Computed values

Compound & Space group & Case & Theory & Remark & Result \\
\hline
the reaction SiHI* → SiI* + H* on Ni/Si-terminated NiSi(010) (axes b < a < c) & - & - & harmonic transition-state theory on optB88-vdW//rev-vdW-DF2 & the same calculation in rev-vdW-DF2 missed its lab check on barriers & log10 of the forward rate constant in s⁻¹ at 200 °C 8.7; log10 of the forward rate constant in s⁻¹ at 300 °C 9.5; log10 of the forward rate constant in s⁻¹ at 400 °C 10.1; log10 of the reverse rate constant in s⁻¹ at 300 °C, per site at unit coverages 7.4 \\
pristine p(2×2)-reconstructed Si(100) with buckled dimers & - & surface Si atom (bonded to 3 Si, and to Si of the adsorbate; 0.3 Å below the adsorbate-free surface's top heavy atom) beside reacted SiH3(NEt2) (split into SiH3 (on Si) and C4H10N (on Si)), surface coverage 0.85 nm⁻² & PBEsol ΔSCF on r2SCAN+rVV10 geometries & its lab check passed, but had no case like this; other products may be lower & BE(Si 2p3/2) relative to E$_{vac}$ of the surface prior to adsorption (single-line experimental calibration) 104.19 eV; Si 2p3/2 chemical shift referenced to the substrate's own Si 2p3/2 line -0.15 eV \\
beta-Si3N4 & P63/m & vacancy of N next to a vacancy of Si, charge +1, spin 1, on the N site with 3 Si at a mean 1.73 Å, about C1 symmetry, nucleus: N with 2 Si at 1.71 to 1.72 Å, 3.02 Å from the atom with the most spin & DD-PBE0 on HSE06 geometries & - & ¹⁴N isotropic hyperfine coupling constant 17.6 MHz; dipolar hyperfine coupling T of ¹⁴N (A∥ = A$_{iso}$ + 2T) 18.5 MHz; e²Qq/h (¹⁴N) 4.57 MHz; atomic spin population (Voronoi partitioning) 0.782 electrons \\
gas-phase reaction Ru(nacnac)3 → Ru(nacnac)2 + nacnac & - & nacnac: N,N'-dimethyl-2,4-pentanediiminato & a collision-limit estimate on r2SCAN-D4//PBE0-D3(BJ) & not checked against measurements; a ground state's spin is unsure & log10 of the upper limit to the high-pressure-limit rate constant (s⁻¹) at 200 °C -10.5; log10 of the upper limit to the high-pressure-limit rate constant (s⁻¹) at 300 °C -4.7; log10 of the upper limit to the high-pressure-limit rate constant (s⁻¹) at 400 °C -0.7 \\
Ti_P substitutional impurity in free-standing 2D black phosphorus (phosphorene) & - & - & HSE06 & such sites, shapes and spins missed their lab check & M$_{tot}$ (spin only, q = +1) 0.0 μB; nearest-neighbor Ti–P distance in charge state +1 2.34 Å; Bader charge of the Ti atom in charge state +1 1.53 e; M$_{tot}$ (spin only, q = 0) 1 μB; nearest-neighbor Ti–P distance in charge state 0 2.37 Å; Bader charge of the Ti atom in charge state 0 1.46 e \\
reaction SiH$_{3}$(NH$_{2}$)(g) + e⁻ → SiH$_{3}$⁺(g) + NH$_{2}$⁻(g) + e⁻ & - & - & B2GP-PLYP-D3(BJ)//ωB97X-D3(BJ) & not checked against measurements & E$_{th}$ (thermochemical, 0 K) 11.68 eV \\
gaseous [Ga(OMe)]2 & - & - & PBE0-D3(BJ) & - & closest Ga-O separation between the central atom and its ligands 2.012 Å; longest Ga–O coordination distance at the Ga center 2.016 Å; intrinsic atomic orbital charge on the central Ga 0.40 e; Bader partial charge on the Ga centre 0.72 e; spacing between the two central atoms 3.200 Å \\
tetragonal (P42/nmc) HfO2 with Nd on 6.25% of the cation sites and compensating vacancies on 1.56% of the O sites & - & clamped to the polar phase's (111) plane at -2% biaxial strain, in its own lowest orientation, one quasi-random Hf30Nd2O63 cell & LDA & not checked against measurements; the tetragonal cell is distorted, and is tetragonal only on average & shortest cell edge in the pseudocubic setting 5.030 Å; intermediate pseudo-cubic cell parameter 5.044 Å; max(a$_{pc}$, b$_{pc}$, c$_{pc}$) 5.099 Å \\
wurtzite AlN & P63mc & Ni migration by the interstitial mechanism, path: the lowest for long-range travel within one plane, charge +2 & HSE06 & not checked against measurements & barrier height for migration 1.99 eV; ΔV$_{m}$ (> 0 if the migration barrier rises under compression) 5.5 Å^3 \\
clean (0001)-oriented α-Al$_{2}$O$_{3}$ surface & - & O atom (bonded to C, and to Al of the surface; one of 2 alike) of intact adsorbed CoCp(CO)2, surface coverage 0.73 nm⁻² & r2SCAN on r2SCAN+rVV10 geometries & - & Bader effective charge of oxygen in the ground state -1.27 e \\
cleavage of the Si–H bond in the SiGe cluster model SiH(GeH$_{3}$)$_{2}$–H by HF in aqueous solution & - & associative pathway, 3 additional explicit waters, etchant concentration 1 mol/L & LC-ωPBE-D3(BJ)/SMD//B3LYP-D4 & this method missed its lab check & free energy of the pre-reaction complex with respect to the isolated reactants at 25 °C 26.9 kJ/mol; ΔG(INT) vs. separated reactants (adduct, 25 °C) 80.8 kJ/mol; Gibbs energy change from the separated reactants to transition state 2 (Si–H bond scission accompanied by hydrogen transfer) at 25 °C 88.7 kJ/mol; ΔG of the product complex vs. separated reactants (25 °C) -29.1 kJ/mol \\
isolated neutral Na–Cr atom pair & - & lowest state identified, spin-unrestricted SCF & scalar-relativistic r2SCAN & - & net number of unpaired spins at a separation of 0.15 Å 3; net number of unpaired spins at a separation of 0.2 Å 3; net number of unpaired spins at a separation of 0.25 Å 3; net number of unpaired spins at a separation of 0.3 Å 3; net number of unpaired spins at a separation of 0.35 Å 3; net number of unpaired spins at a separation of 0.4 Å 1 \\
Al2O3 on Al0.25Ga0.75N(0001) & - & O atom (bonded to 4 Al at 1.86 to 2.25 Å; 3.2 Å into the amorphous Al2O3 from the interface at the N face (000-1) of Al0.25Ga0.75N) in a stack & HSE06 ΔSCF & atoms' shifts narrowly missed their lab check; one small model of the interface; the glass has partly ordered & O 1s BE shift (reference: mean peak position inside the amorphous Al$_{2}$O$_{3}$ film) 0.34 eV \\
amorphous In-Ga-Zn oxide (In:Ga:Zn = 1:3:2) & - & In atom (bonded to 5 O at 2.04 to 2.54 Å), defect-free, quenched sample 4 & r2SCAN with semicore states & such values missed their lab check, which had only other elements; a learned potential made the glass & C_Q(¹¹⁵In) -237 MHz \\
adatom of silicon on the Si–Ti-terminated (10$\bar{1}$0) facet of Ti$_{5}$Si$_{3}$ in the Mn$_{5}$Si$_{3}$ structure & - & non-reconstructed surface, lowest-γ termination & RPBE & the same calculation in r2SCAN missed its lab check on pure metals' adatoms; a lower form of the defect may exist & migration energy along [001] 0.27 eV; activation energy for diffusion along [001] (formation + migration), stoichiometric crystal at 300 °C 2.15 eV \\
the gas-phase dissociative ionization e⁻ + SiF3(NMe2) → SiF3⁺ + NMe2 + 2 e⁻ & - & - & r2SCAN-D4//ωB97X-D3(BJ) & not checked against measurements & E$_{th}$ (thermochemical, 0 K) 13.42 eV \\
tetragonal P42/nmc ZrO$_{2}$ with Ti substituting 6.25% of the cations & - & coherent with the (111) plane of the polar phase at -2% biaxial strain, in its own most stable orientation, one SQS supercell (Zr$_{30}$Ti$_{2}$O$_{64}$) & r2SCAN & the same calculation in r2SCAN+rVV10 missed its lab check & relative energy with respect to the ferroelectric Pca2_1 film -4.4 meV per formula unit \\
the reaction Ru(CH3CH(CH2)CH3)Cl3* → Ru(CH3C(CH2)CH3)Cl3* + H* on Al-terminated RuAl(100) & - & - & rev-vdW-DF2 & this method puts whole depositions too far uphill & ΔE$_{rxn}$ (species adsorbed separately) 0.01 eV \\
w-Al$_{0.833}$Mg$_{0.083}$Si$_{0.083}$N with a 180° domain wall on (10$\bar{1}$0) & - & inversion domain boundary of zigzag IDB* type, one randomly generated alloy arrangement with 216 sites & r2SCAN+rVV10 & - & single-domain lattice constant a 3.109 Å; single-domain lattice constant c 4.982 Å \\
anatase polymorph of TiO$_{2}$ with 2 O-site vacancies and substitution of 2 Ti by Ca per 8 formula units & - & most stable ordering identified (P$\bar{1}$), optimized at zero stress & r2SCAN+rVV10 & not checked against measurements; the anatase cell is probably only metastable; the anatase cell is partly reconstructed & ECoN(Ca) 5.9; max. Ca displacement from ideal site 0.96 Å; max. O displacement from ideal site 1.30 Å \\
4H-silicon carbide & P6$_{3}$mc, no. 186 & substitutional Pt impurity at the Si site, most stable configuration of each charge state & HSE06 & not checked against measurements & lowest eigenvalue of the elastic dipole tensor in charge state +1, with the Fermi level at the VBM (positive for lattice expansion) 7.2 eV; intermediate principal double-force moment of the defect (elastic dipole, positive = expansive), charge +1, Fermi level at the top of the valence band 7.2 eV; largest principal elastic dipole component, q = +1, Fermi level referenced to and set at the VBM (positive sign for lattice dilation) 11.5 eV \\
isolated neutral Co–Tl atom pair & - & most stable electronic state found, E = 0 for the dissociated atoms & scalar-relativistic Hartree-Fock & not checked against measurements & pair potential V(r) at r = 0.8 Å 473.5 eV; pair potential V(r) at r = 0.9 Å 294.5 eV \\
amorphous In-Ga-Zn oxide (In:Ga:Zn = 4:2:3) & - & O atom (of a hydroxyl; neighbours Zn at 1.93 Å (which has 4 O), Zn at 2.02 Å (5 O), Zn at 2.38 Å (5 O); H at 0.971 Å; 0.97 Å from the defect) at interstitial H (charge -1; as a hydroxyl; nearest metals Zn at 2.4 Å, Zn at 2.4 Å, Ga at 2.5 Å, Zn at 2.6 Å and Ga at 2.8 Å) & r2SCAN & not checked against measurements; a learned potential made the glass; it may ionize in a larger cell; metals trap two of the electrons, and in HSE06 such forms are almost never as stable as charge +1; without the cell's charged background, about 0.2 eV higher per unit of positive charge; with the core hole its sign may differ & O 1s binding energy shift in the initial-state approximation, relative to the O mean in the pristine film 0.52 eV; initial-state ΔBE(O 1s) vs. the same atom without the defect 0.44 eV \\
dissociation of [NbOF$_{2}$(OH)$_{2}$(H$_{2}$O)]⁻ into [NbOF$_{2}$(OH)$_{3}$]²⁻ and H⁺ in water & - & - & PBE0-D3(BJ)/SMD//B3LYP-D4 with 12 explicit outer waters & the same calculation in ωB97M-V/SMD missed its lab check; the method's mean absolute error on like measurements is 2.2 log units & acid ionization constant (pK_a) at 25 °C 7.3 \\